Relaxed structures from a DFT study of an O vacancy near the interface of orthorhombic HfO2(100) on amorphous SiO2

They can include metastable forms and reference structures, such as a clean host or a free molecule. Learned potentials proposed many of the starting structures, and made any amorphous part.

A reaction's end (H2Hf50O173Si37), relaxed in r2SCAN:
262
Lattice="11.2608 0 0 0.0512 11.2991 0 0 0 25.829" pbc="T T T"
O 9.627 7.999 0.02
O 11.147 10.246 0.041
O 6.69 1.093 0.137
O 2.854 6.034 0.19
O 4.915 7.658 0.233
O 9.256 1.916 0.302
O 0.317 6.778 0.347
O 7.218 8.858 0.282
O 4.843 4.158 0.428
O 2.433 10.936 0.403
Hf 2.394 1.858 0.953
Hf 9.059 4.13 0.954
Hf 1.072 4.966 0.954
Hf 3.53 9.313 1.105
Hf 11.238 8.598 1.197
Hf 4.605 5.889 1.302
Hf 6.793 10.71 1.257
Hf 10.413 0.629 1.442
Hf 5.865 2.805 1.354
Hf 8.184 7.399 1.416
O 4.214 1.606 1.79
O 10.85 3.695 1.844
O 8.744 10.714 1.753
O 6.543 6.197 1.88
O 1.836 8.434 1.905
O 7.661 3.333 2.419
O 2.006 3.413 2.432
O 5.311 10.066 2.408
O 0.939 1.105 2.463
O 8.85 5.6 2.579
O 9.884 7.915 2.565
O 6.459 1.028 2.717
O 3.215 5.582 2.682
O 4.139 7.895 2.658
O 10.985 10.207 2.682
O 5.282 3.995 3.042
O 0.713 6.111 2.961
O 7.472 8.632 3.013
O 3.008 10.679 3.037
O 9.756 1.628 3.125
Hf 4.591 0.527 3.609
Hf 0.254 2.853 3.614
Hf 7.022 5.109 3.646
Hf 2.403 7.309 3.623
Hf 9.23 9.671 3.72
Hf 7.908 1.821 4.015
Hf 3.407 4.068 4.021
Hf 10.256 6.29 4.02
Hf 5.622 8.569 3.97
Hf 1.251 10.847 3.987
O 3.453 1.966 4.456
O 10.281 4.223 4.521
O 5.784 6.502 4.483
O 1.229 8.756 4.511
O 8.045 11.062 4.525
O 0.489 1.3 5.037
O 5.025 10.326 5.023
O 7.255 3.567 5.056
O 2.718 5.817 5.128
O 9.515 8.088 5.059
O 1.649 3.551 5.213
O 8.42 5.816 5.206
O 6.125 1.305 5.284
O 3.909 8.059 5.253
O 10.658 10.351 5.26
O 4.632 4.255 5.727
O 0.144 6.513 5.743
O 6.9 8.796 5.698
O 2.425 11.049 5.736
O 9.101 2.021 5.768
Hf 2.27 1.808 6.271
Hf 9.059 4.081 6.283
Hf 4.541 6.332 6.275
Hf 0.053 8.612 6.272
Hf 6.81 10.865 6.269
Hf 10.307 0.637 6.616
Hf 5.825 2.877 6.64
Hf 8.076 7.41 6.595
Hf 3.61 9.645 6.612
Hf 1.344 5.126 6.658
O 6.386 6.205 7.112
O 1.894 8.501 7.132
O 4.096 1.727 7.154
O 10.88 3.954 7.172
O 8.63 10.775 7.156
O 0.821 1.144 7.626
O 9.854 7.938 7.647
O 5.375 10.2 7.639
O 7.601 3.426 7.706
O 3.135 5.644 7.693
O 8.74 5.663 7.825
O 10.991 10.186 7.824
O 6.477 1.159 7.904
O 1.973 3.386 7.901
O 4.247 7.942 7.853
O 7.487 8.51 8.343
O 9.722 1.723 8.427
O 5.234 3.938 8.414
O 0.754 6.235 8.362
O 3.033 10.764 8.384
Hf 4.699 0.644 8.9
Hf 0.18 2.877 8.94
Hf 6.919 5.192 8.896
Hf 2.476 7.419 8.88
Hf 9.177 9.721 8.889
Hf 10.156 6.395 9.182
Hf 1.18 10.816 9.182
Hf 7.878 1.91 9.306
Hf 3.405 4.052 9.312
Hf 5.675 8.655 9.268
O 5.665 6.563 9.679
O 1.197 8.762 9.667
O 10.257 4.312 9.827
O 3.482 1.965 9.881
O 8.055 11.178 9.855
O 0.563 1.245 10.183
O 2.712 5.831 10.248
O 9.538 8.134 10.227
O 5.127 10.429 10.226
O 7.253 3.696 10.401
O 8.371 5.934 10.393
O 10.603 10.366 10.377
O 3.861 8.167 10.528
O 6.079 1.464 10.552
O 1.601 3.547 10.584
O 4.605 4.272 11.047
O 11.247 6.544 11.015
O 6.952 8.91 10.958
O 9.05 2.153 11.101
O 2.292 10.863 11.128
Hf 4.445 6.378 11.429
Hf 0.077 8.661 11.426
Hf 2.251 1.601 11.488
Hf 9 4.235 11.496
Hf 6.681 10.94 11.517
Hf 10.116 0.585 11.803
Hf 1.23 5.261 11.84
Hf 8.204 7.525 11.832
Hf 5.895 3.04 12.089
O 6.362 6.335 12.151
O 1.782 8.252 12.291
Hf 3.338 9.464 12.281
H 8.507 10.844 12.28
O 10.837 3.917 12.487
O 0.52 1.466 12.693
O 3 5.833 12.81
O 3.65 1.153 12.859
O 9.863 8.14 12.893
O 10.918 10.28 12.933
O 8.778 5.776 12.967
O 5.182 10.37 13.01
O 6.251 1.215 13.062
O 1.972 3.356 13.218
O 7.46 3.795 13.198
O 4.61 7.731 13.152
Si 0.364 2.881 13.441
H 9.46 1.17 13.451
O 7.28 8.251 13.534
O 4.632 3.482 13.616
Si 6.089 7.207 13.565
Si 4.898 0.536 13.716
O 0.796 5.842 13.768
Si 10.314 9.24 14.027
Si 7.815 5.132 14.134
O 2.727 9.893 14.149
Si 2.277 6.134 14.306
Si 3.22 3.549 14.362
O 6.484 5.993 14.61
O 0.335 8.715 14.835
O 11.197 2.797 14.942
O 9.176 9.588 15.121
O 2.921 4.915 15.164
O 2.567 7.457 15.158
Si 1.912 8.943 15.157
O 4.834 0.717 15.34
O 2.895 2.357 15.418
O 8.708 4.977 15.469
O 0.419 0.32 15.976
Si 11.092 1.8 16.203
Si 4.136 1.846 16.318
O 9.524 7.348 16.435
O 5.052 3.189 16.512
O 9.523 1.635 16.558
Si 9.211 8.936 16.621
Si 9.411 5.761 16.714
O 1.846 9.535 16.683
O 10.799 4.996 17.06
Si 0.608 10.474 17.137
O 7.491 3.117 17.273
O 0.593 2.609 17.385
O 7.787 9.137 17.421
O 10.454 9.676 17.379
Si 6.034 3.611 17.727
O 3.706 1.394 17.823
Si 8.681 2.195 17.812
Si 11.063 3.802 18.141
O 8.62 5.585 18.097
O 6.082 5.18 18.152
O 0.946 11.277 18.503
O 8.03 0.958 18.611
O 9.696 3.101 18.706
Si 7.071 8.916 18.889
O 5.57 2.755 19.018
Si 7.332 5.821 19.004
O 5.454 9.058 19.165
Si 4.256 1.86 19.3
O 7.311 7.39 19.314
O 0.673 4.331 19.364
O 1.28 6.91 19.697
Si 8.419 0.12 19.931
O 7.784 9.962 19.896
O 9.998 0 20.019
Si 0.333 10.944 19.959
O 4.701 0.551 20.112
O 0.509 9.362 20.111
O 3.296 2.683 20.342
O 7.479 5.073 20.423
Si 1.166 5.446 20.384
O 3.067 8.766 20.401
Si 1.542 8.244 20.582
Si 4.678 8.8 20.589
O 2.635 5.114 20.937
O 0.994 0.48 21.126
O 7.959 0.952 21.213
O 5.089 4.368 21.172
O 5.159 7.441 21.333
Si 3.579 3.911 21.403
Si 4.688 0.198 21.697
Si 6.58 4.64 21.69
O 0.177 5.531 21.668
O 5.08 9.929 21.687
O 1.098 7.937 22.116
O 7.223 3.295 22.286
O 3.264 0.448 22.358
Si 7.234 1.697 22.41
Si 1.694 0.686 22.549
O 5.739 1.1 22.528
O 6.474 5.789 22.829
Si 0.448 6.625 22.836
Si 5.435 7.034 22.881
O 3.405 3.667 23.005
O 1.401 2.163 23.143
O 4.057 6.7 23.644
O 10.343 6.787 23.677
O 6.144 8.234 23.735
O 1.233 10.907 23.658
O 8.088 1.408 23.762
O 1.592 6.197 23.879
Si 2.529 2.867 24.116
Si 2.799 6.965 24.664
O 3.319 1.752 24.959
O 2.622 8.494 25.16
Si 5.845 8.693 25.238
Si 1.136 11.086 25.244
Si 7.893 1.933 25.253
Si 10.127 6.449 25.262
O 1.878 3.596 25.475
O 10.621 4.795 25.505
O 7.401 3.434 25.61
O 5.174 10.118 25.622
O 0.577 1.256 25.765
O 8.582 5.904 25.808

A reaction's end (H2Hf50O173Si37), relaxed in r2SCAN:
262
Lattice="11.2608 0 0 0.0512 11.2991 0 0 0 25.829" pbc="T T T"
O 9.637 8.012 0.012
O 11.152 10.26 0.037
O 6.696 1.115 0.144
O 2.864 6.044 0.183
O 4.925 7.67 0.223
O 9.262 1.942 0.306
O 0.329 6.796 0.336
O 7.228 8.873 0.272
O 4.848 4.174 0.427
O 2.441 10.946 0.39
Hf 2.399 1.875 0.947
Hf 9.065 4.15 0.959
Hf 1.08 4.986 0.955
Hf 3.54 9.321 1.083
Hf 11.246 8.613 1.192
Hf 4.613 5.904 1.3
Hf 6.799 10.722 1.251
Hf 10.419 0.649 1.438
Hf 5.872 2.825 1.359
Hf 8.192 7.417 1.412
O 8.749 10.735 1.75
O 4.22 1.626 1.784
O 10.859 3.717 1.843
O 6.551 6.219 1.88
O 1.847 8.453 1.895
O 0.947 1.125 2.446
O 2.015 3.43 2.435
O 7.667 3.354 2.423
O 5.315 10.082 2.394
O 8.856 5.622 2.582
O 4.149 7.912 2.648
O 9.891 7.936 2.561
O 6.462 1.045 2.725
O 3.218 5.602 2.678
O 10.994 10.226 2.675
O 5.288 4.025 3.042
O 0.72 6.136 2.956
O 7.478 8.658 3.006
O 3.018 10.704 3.025
O 9.762 1.65 3.12
Hf 4.592 0.544 3.602
Hf 0.262 2.877 3.612
Hf 7.03 5.133 3.649
Hf 2.415 7.331 3.618
Hf 9.238 9.693 3.713
Hf 7.915 1.845 4.018
Hf 3.415 4.093 4.024
Hf 10.267 6.314 4.022
Hf 5.629 8.59 3.963
Hf 1.262 10.871 3.975
O 3.482 1.995 4.46
O 10.294 4.252 4.52
O 5.795 6.529 4.489
O 1.239 8.779 4.503
O 8.063 11.086 4.532
O 0.505 1.318 5.003
O 5.044 10.35 5.016
O 7.263 3.593 5.053
O 2.731 5.843 5.127
O 9.521 8.112 5.058
O 1.665 3.571 5.222
O 8.43 5.842 5.214
O 3.914 8.089 5.242
O 10.669 10.373 5.249
O 6.145 1.329 5.31
O 4.644 4.285 5.733
O 0.163 6.542 5.738
O 6.905 8.816 5.698
O 2.452 11.077 5.721
O 9.118 2.061 5.759
Hf 2.29 1.829 6.273
Hf 9.068 4.113 6.288
Hf 4.544 6.367 6.278
Hf 0.072 8.633 6.258
Hf 6.819 10.883 6.272
Hf 10.318 0.665 6.586
Hf 5.825 2.91 6.647
Hf 8.078 7.434 6.602
Hf 3.636 9.678 6.611
Hf 1.354 5.146 6.667
O 6.396 6.223 7.123
O 1.904 8.562 7.139
O 4.107 1.773 7.192
O 10.891 3.988 7.167
O 8.631 10.829 7.172
O 0.815 1.165 7.548
O 9.86 7.969 7.645
O 7.603 3.461 7.698
O 3.146 5.663 7.692
O 5.389 10.244 7.65
O 8.744 5.7 7.846
O 4.25 7.968 7.832
O 10.989 10.204 7.797
O 6.508 1.18 7.935
O 1.983 3.405 7.932
O 7.498 8.568 8.344
O 9.733 1.779 8.417
O 5.252 3.945 8.445
O 0.756 6.263 8.353
O 3.075 10.81 8.382
Hf 0.174 2.914 8.941
Hf 6.915 5.238 8.912
Hf 2.491 7.423 8.875
Hf 9.208 9.733 8.862
Hf 4.723 0.692 8.961
Hf 1.221 10.802 9.121
Hf 10.16 6.465 9.197
Hf 7.883 1.937 9.27
Hf 5.658 8.706 9.282
Hf 3.416 4.044 9.358
O 1.177 8.739 9.642
O 5.637 6.585 9.658
O 10.264 4.38 9.843
O 0.726 1.265 10.011
O 3.509 1.982 10.02
O 8.244 11.274 9.953
O 2.72 5.831 10.248
O 9.571 8.213 10.251
O 10.662 10.425 10.342
O 5.146 10.497 10.265
O 7.403 3.667 10.409
O 8.359 6.056 10.412
O 6.114 1.522 10.541
O 3.848 8.207 10.516
O 1.58 3.561 10.623
H 9.362 2.217 10.934
O 6.818 8.866 10.948
O 4.694 4.322 11.038
O 11.27 6.579 11.011
O 2.188 10.791 11.102
Hf 4.449 6.419 11.428
Hf 0.147 8.686 11.441
Hf 2.12 1.539 11.495
Hf 8.988 4.426 11.491
Hf 9.744 0.268 11.741
Hf 6.737 10.948 11.655
Hf 1.212 5.268 11.834
Hf 8.2 7.763 11.947
H 8.058 1.13 12.095
Hf 5.895 3.017 12.073
O 6.364 6.39 12.146
O 1.827 8.238 12.308
Hf 3.345 9.522 12.304
O 8.485 10.151 12.302
O 0.149 1.469 12.507
O 10.755 3.986 12.508
O 3.003 5.765 12.802
O 3.414 0.837 12.927
O 10.012 8.063 12.949
O 8.724 5.863 12.984
O 10.953 10.314 12.967
O 6.031 1.231 13.105
O 5.218 10.299 13.077
O 1.841 3.183 13.23
O 7.492 3.792 13.163
O 4.572 7.7 13.175
Si 0.208 2.824 13.363
O 4.472 3.314 13.509
Si 6.047 7.169 13.59
O 7.237 8.209 13.689
Si 4.756 0.441 13.764
O 0.801 5.81 13.769
Si 10.367 9.222 14.04
Si 7.785 5.139 14.12
O 2.784 9.814 14.213
Si 3.116 3.428 14.34
Si 2.288 6.072 14.301
O 6.4 5.901 14.593
O 10.966 2.613 14.838
O 0.379 8.723 14.878
O 2.878 4.808 15.133
O 9.226 9.595 15.131
O 2.571 7.368 15.201
Si 1.957 8.874 15.21
O 4.747 0.635 15.39
O 2.82 2.277 15.445
O 8.677 4.97 15.451
O 0.414 0.257 15.976
Si 11.031 1.717 16.183
Si 4.076 1.792 16.34
O 9.503 7.337 16.42
O 5.012 3.132 16.484
O 9.48 1.498 16.598
Si 9.223 8.928 16.624
Si 9.392 5.752 16.69
O 1.883 9.485 16.733
O 10.784 4.986 17.014
O 7.462 3.063 17.228
Si 0.63 10.422 17.151
O 0.546 2.604 17.291
O 7.799 9.148 17.42
O 10.478 9.626 17.404
Si 6.007 3.579 17.68
Si 8.639 2.147 17.813
O 3.665 1.375 17.858
Si 11.035 3.786 18.089
O 6.075 5.155 18.085
O 8.614 5.556 18.078
O 0.961 11.261 18.501
O 7.958 0.962 18.663
O 9.674 3.078 18.656
Si 7.067 8.905 18.877
O 5.542 2.767 18.997
Si 7.309 5.795 18.962
O 5.452 9.062 19.159
Si 4.247 1.857 19.314
O 0.639 4.308 19.323
O 7.283 7.365 19.265
O 1.223 6.895 19.669
Si 8.405 0.093 19.947
O 7.784 9.928 19.908
Si 0.325 10.941 19.951
O 10.039 11.295 19.958
O 4.735 0.565 20.127
O 0.502 9.362 20.126
Si 1.13 5.426 20.35
O 3.279 2.67 20.351
O 7.446 5.05 20.383
O 3.057 8.716 20.356
Si 1.526 8.221 20.559
Si 4.663 8.784 20.573
O 2.608 5.106 20.889
O 0.957 0.49 21.127
O 5.059 4.379 21.159
O 7.986 0.894 21.262
O 5.167 7.434 21.321
Si 3.551 3.917 21.39
Si 4.679 0.189 21.705
Si 6.559 4.625 21.661
O 0.167 5.504 21.657
O 5.023 9.912 21.685
O 1.106 7.906 22.096
O 7.188 3.266 22.241
O 3.248 0.477 22.334
Si 7.23 1.673 22.419
Si 1.678 0.7 22.54
O 5.747 1.05 22.558
O 6.479 5.775 22.804
Si 0.453 6.601 22.823
Si 5.445 7.026 22.868
O 3.374 3.691 22.994
O 1.383 2.175 23.139
O 4.067 6.697 23.634
O 10.351 6.782 23.667
O 6.159 8.224 23.725
O 1.234 10.915 23.651
O 8.094 1.435 23.773
O 1.6 6.186 23.869
Si 2.513 2.88 24.11
Si 2.806 6.964 24.65
O 3.312 1.766 24.944
O 2.632 8.496 25.142
Si 5.858 8.7 25.224
Si 1.14 11.099 25.237
Si 7.897 1.958 25.261
Si 10.136 6.463 25.257
O 1.876 3.609 25.475
O 10.627 4.811 25.507
O 7.404 3.458 25.617
O 5.186 10.127 25.602
O 0.582 1.269 25.755
O 8.588 5.921 25.807

A reaction's end (H2Hf50O173Si37), relaxed in r2SCAN:
262
Lattice="11.2608 0 0 0.0512 11.2991 0 0 0 25.829" pbc="T T T"
O 9.638 7.984 0.003
O 11.152 10.233 0.028
O 6.697 1.085 0.136
O 2.867 6.019 0.164
O 4.928 7.646 0.214
O 9.263 1.91 0.295
O 0.334 6.769 0.324
O 7.23 8.848 0.267
O 4.849 4.144 0.417
O 2.44 10.92 0.383
Hf 2.4 1.845 0.943
Hf 9.069 4.12 0.945
Hf 1.084 4.961 0.949
Hf 3.539 9.297 1.08
Hf 11.247 8.584 1.182
Hf 6.8 10.695 1.247
Hf 5.872 2.795 1.349
Hf 4.613 5.877 1.285
Hf 10.42 0.618 1.43
Hf 8.193 7.385 1.4
O 8.75 10.706 1.744
O 4.22 1.594 1.779
O 10.862 3.686 1.834
O 6.552 6.184 1.866
O 1.848 8.421 1.886
O 0.947 1.092 2.445
O 7.669 3.321 2.41
O 2.015 3.396 2.429
O 5.317 10.052 2.392
O 9.892 7.904 2.549
O 8.859 5.589 2.567
O 4.15 7.88 2.639
O 6.463 1.015 2.716
O 3.216 5.567 2.66
O 10.994 10.194 2.667
O 0.72 6.103 2.943
O 5.289 3.989 3.032
O 7.48 8.623 2.997
O 3.017 10.67 3.019
O 9.764 1.618 3.113
Hf 4.593 0.513 3.597
Hf 0.262 2.842 3.604
Hf 7.031 5.098 3.634
Hf 2.415 7.297 3.607
Hf 9.238 9.661 3.704
Hf 7.916 1.811 4.008
Hf 3.416 4.058 4.011
Hf 10.266 6.28 4.008
Hf 5.631 8.557 3.954
Hf 1.261 10.837 3.97
O 3.476 1.959 4.453
O 10.294 4.217 4.509
O 5.795 6.493 4.472
O 1.239 8.744 4.493
O 8.061 11.052 4.523
O 0.502 1.285 5.01
O 7.264 3.557 5.041
O 9.524 8.077 5.043
O 5.04 10.316 5.012
O 2.73 5.805 5.112
O 1.663 3.536 5.21
O 8.428 5.808 5.193
O 3.918 8.05 5.235
O 10.666 10.339 5.242
O 6.143 1.295 5.297
O 4.646 4.246 5.721
O 0.161 6.503 5.727
O 6.909 8.786 5.685
O 2.446 11.039 5.716
O 9.117 2.019 5.753
Hf 0.07 8.597 6.249
Hf 2.287 1.794 6.266
Hf 9.065 4.074 6.272
Hf 4.55 6.324 6.263
Hf 6.818 10.854 6.265
Hf 10.318 0.627 6.588
Hf 5.828 2.868 6.643
Hf 8.081 7.399 6.58
Hf 3.635 9.637 6.597
Hf 1.352 5.107 6.652
O 6.394 6.197 7.102
O 1.909 8.511 7.12
O 4.105 1.728 7.175
O 10.887 3.949 7.161
O 8.631 10.784 7.164
O 0.822 1.124 7.573
O 9.861 7.928 7.627
O 5.393 10.194 7.64
O 7.6 3.429 7.685
O 3.145 5.631 7.678
O 8.747 5.659 7.813
O 4.265 7.937 7.834
O 10.993 10.166 7.79
O 6.496 1.138 7.935
O 1.977 3.368 7.913
O 0.761 6.225 8.345
O 7.499 8.525 8.329
O 9.726 1.735 8.41
O 5.239 3.924 8.421
O 3.069 10.769 8.361
Hf 4.719 0.638 8.934
Hf 0.158 2.864 8.938
Hf 6.924 5.195 8.888
Hf 2.499 7.394 8.857
Hf 9.194 9.701 8.857
Hf 1.219 10.776 9.119
Hf 10.163 6.402 9.165
Hf 7.892 1.931 9.309
Hf 3.409 4.015 9.328
Hf 5.681 8.672 9.275
O 1.203 8.721 9.633
O 5.676 6.575 9.668
O 10.251 4.319 9.82
O 3.505 1.946 9.965
O 8.289 11.257 9.972
O 0.624 1.207 10.075
O 2.72 5.807 10.234
O 9.561 8.139 10.21
O 5.129 10.432 10.239
O 10.663 10.342 10.321
O 7.323 3.671 10.378
O 8.36 5.958 10.365
O 3.866 8.164 10.505
O 6.139 1.452 10.581
O 1.582 3.527 10.599
O 6.992 8.948 10.941
O 4.654 4.286 11.029
O 11.256 6.542 10.999
O 2.243 10.803 11.084
Hf 4.447 6.376 11.415
Hf 0.128 8.649 11.412
Hf 2.15 1.545 11.48
Hf 9.02 4.259 11.475
Hf 9.913 0.444 11.592
Hf 6.703 10.952 11.648
Hf 1.228 5.256 11.825
Hf 8.209 7.537 11.814
Hf 5.903 3.035 12.091
O 6.365 6.344 12.133
O 1.818 8.213 12.274
Hf 3.345 9.476 12.262
O 10.806 3.982 12.487
O 0.259 1.48 12.562
O 8.435 11.138 12.575
O 3.008 5.788 12.8
O 3.443 0.979 12.921
O 9.871 8.167 12.854
O 10.954 10.31 12.878
O 8.762 5.79 12.956
O 5.174 10.346 13.047
O 6.052 1.26 13.104
O 4.603 7.719 13.135
O 1.887 3.266 13.223
O 7.454 3.79 13.206
Si 0.271 2.86 13.379
Si 6.087 7.211 13.547
O 7.277 8.255 13.519
O 4.527 3.402 13.555
O 0.797 5.84 13.748
Si 4.755 0.494 13.751
Si 10.327 9.277 13.976
Si 7.805 5.14 14.121
O 2.74 9.853 14.142
Si 3.149 3.497 14.349
Si 2.279 6.111 14.289
O 6.471 5.994 14.596
O 0.339 8.721 14.787
O 11.016 2.688 14.85
O 2.885 4.873 15.144
Si 1.911 8.914 15.143
O 9.202 9.601 15.092
O 2.56 7.425 15.158
H 7.602 0.266 15.375
O 4.694 0.655 15.376
O 2.818 2.345 15.445
O 8.699 4.968 15.452
H 7.025 0.174 15.83
O 0.412 0.299 15.946
Si 11.058 1.767 16.176
Si 4.058 1.822 16.338
O 9.511 7.347 16.399
O 5.024 3.138 16.494
O 9.509 1.563 16.587
Si 9.21 8.936 16.586
Si 9.403 5.763 16.687
O 1.837 9.511 16.668
O 10.799 5.012 17.028
Si 0.604 10.457 17.116
O 0.578 2.629 17.299
O 7.474 3.084 17.255
O 7.787 9.133 17.391
O 10.452 9.662 17.362
Si 6.013 3.579 17.698
Si 8.666 2.175 17.816
O 3.643 1.397 17.852
Si 11.061 3.807 18.096
O 6.071 5.154 18.105
O 8.613 5.571 18.067
O 0.938 11.281 18.473
O 8.008 0.966 18.648
O 9.7 3.101 18.668
Si 7.072 8.902 18.857
O 5.543 2.75 19.004
Si 7.315 5.8 18.963
O 5.458 9.061 19.147
Si 4.234 1.855 19.312
O 0.683 4.317 19.321
O 7.289 7.368 19.265
O 1.28 6.897 19.667
Si 8.423 0.091 19.936
O 7.801 9.929 19.875
Si 0.342 10.937 19.935
O 10.056 11.283 19.997
O 4.702 0.546 20.111
O 0.53 9.357 20.075
O 3.282 2.668 20.364
O 7.462 5.053 20.382
Si 1.167 5.432 20.351
O 3.079 8.74 20.385
Si 1.548 8.229 20.555
Si 4.689 8.789 20.573
O 2.634 5.108 20.914
O 1.002 0.469 21.105
O 7.973 0.887 21.242
O 5.083 4.355 21.17
O 5.182 7.431 21.313
Si 3.571 3.909 21.405
O 0.178 5.515 21.638
Si 4.689 0.184 21.694
Si 6.583 4.62 21.663
O 5.083 9.916 21.675
O 1.089 7.925 22.085
O 7.232 3.27 22.243
O 3.265 0.429 22.354
Si 7.237 1.675 22.405
Si 1.695 0.674 22.534
O 5.739 1.086 22.527
O 6.493 5.772 22.803
Si 0.453 6.608 22.809
Si 5.455 7.019 22.86
O 3.393 3.677 23.007
O 1.404 2.152 23.129
O 4.075 6.686 23.621
O 1.226 10.896 23.641
O 10.352 6.765 23.657
O 6.164 8.216 23.72
O 8.089 1.407 23.761
O 1.606 6.188 23.846
Si 2.526 2.857 24.11
Si 2.813 6.949 24.637
O 3.321 1.741 24.945
O 2.638 8.479 25.136
Si 10.139 6.435 25.246
Si 5.86 8.68 25.22
Si 1.139 11.074 25.228
Si 7.898 1.927 25.251
O 1.88 3.582 25.472
O 10.632 4.784 25.497
O 7.406 3.428 25.605
O 5.187 10.105 25.603
O 0.583 1.243 25.75
O 8.592 5.891 25.794
